β-Si3N4(0001) (OH: 6.0 nm⁻², NH: 6.0 nm⁻²), etch step (*N)2SiF2 + HF(g) + H2O(g) → (*N)SiF3 + *NH + H2O(g) (HF breaking the Si-N back bond, with H2O as the proton's relay; once the site has reacted with 1 HF; the site also has a dative bond to *NH2), in-plane cell area of 1.50 nm²; rev-vdW-DF2//r2SCAN+rVV10 (remark: r2SCAN+rVV10 missed its lab check on barriers; a lower path may exist; the saddle may be that of another motion; the surface is metastable, as it has a lower form); activation barrier (from the adsorbed state) 1.43 eV; transition-state energy (relative to the separated reactants) -0.01 eV; reverse barrier (from the adsorbed products) 1.12 eV; overall barrier (largest rise from any state to a later one, desorption included) 1.43 eV